Simulation summary

ordered ScI1.5Br1.5 (R3) by PBE+D3(BJ) => static dielectric constant κ 8.8
Cu2CN2 (I4/mmm) by PBEsol (remark: doubtful) => static dielectric constant κ 16.5